Calculated properties

Mn2Ti3W(PO4)6 (R3) was studied in r2SCAN+U, where its mean Bader basin volume (Mn) equals 11.7 Å³, its mean Bader basin volume (Ti) equals 7.3 Å³, its mean Bader basin volume (W) equals 13.2 Å³, its mean Bader basin volume (P) equals 2.8 Å³ and its mean Bader basin volume (O) equals 15.5 Å³.
La8Co3Zn2 (P2/m, monoclinic) was studied in DFT (r2SCAN), where its mean Bader basin volume (La) equals 29.2 Å³, its mean Bader basin volume (Co) equals 26.4 Å³ and its mean Bader basin volume (Zn) equals 34.3 Å³.
Within DFT (r2SCAN), Ti5WIr4 (P4/mmm, tetragonal) is found to have a mean Bader basin volume (Ti) of 9.0 Å³, a mean Bader basin volume (W) of 20.6 Å³ and a mean Bader basin volume (Ir) of 21.2 Å³.
Within DFT (r2SCAN), Nb2AuZn (P2_1/m, monoclinic) is found to have a mean Bader basin volume (Nb) of 15.7 Å³, a mean Bader basin volume (Au) of 21.7 Å³ and a mean Bader basin volume (Zn) of 13.7 Å³.